DFT results

HSE06 (partly with r2SCAN force constants) + T-matrix and Boltzmann transport gives V_O in ZnInGaO4 in R3m (ordered model, (1 Ga + 3 In)-coordinated O site, neutral, 1e20 defects/cm³, 300 K, relaxation-time approximation) (remark: the same calculation in r2SCAN missed its lab check; the real, disordered material conducts heat much less well; a lower structure may have been missed; this charge state may not be the stable one) a phonon frequency (below which 50% of the heat is carried) of 1.3 THz and a phonon mean free path (below which 50% of the heat is carried) of 210 nm.